| Formula | Symmetry | Case | Method | Remark | Result |
|---|---|---|---|---|---|
| InAlGa2O6 | R3 | - | GGA-PBE | doubtful | hole mass (harmonic mean over directions) 1.681 m_e |
| hexagonal ordered W0.25Mo0.75S2 | #187 | on the lattice of WMo3Se8 | GGA-PBE | - | hole mass (harmonic mean over directions) 0.885 m_e |
| HfZr2TiO8 | P-42m | +0.75% biaxial strain in the (001) plane | GGA-PBEsol | doubtful | hole mass (harmonic mean over directions) 2.286 m_e |
| rhombohedral ordered Mg0.5Zn0.5Se | #166 | -1% uniaxial strain along [0001] | GGA-PBEsol | doubtful: the gap is so narrow that the bands may be inverted | hole mass (harmonic mean over directions) 0.542 m_e |
| Sc3InN4 | C2/m | -1.5% biaxial strain in the (001) plane | GGA-PBEsol | - | hole mass (harmonic mean over directions) 0.406 m_e; energy relative to the unstrained cell 7.812 meV/atom; mean in-plane stress, positive in tension -7.145 GPa |
| rhombohedral ClInLiN | #160 | - | LAK | doubtful | hole mass (harmonic mean over directions) 0.489 m_e |
| tetragonal O5SbTa | #107 | - | GGA-PBE | doubtful | hole mass (harmonic mean over directions) 1.498 m_e |
| forsterite (Mg2O4Si) | - | +1.5% uniaxial strain along [100], other dimensions held | r2SCAN meta-GGA | - | hole mass (harmonic mean over directions) 2.214 m_e; energy relative to the unstrained cell 1.242 meV/atom; uniaxial stress, positive in tension 3.051 GPa |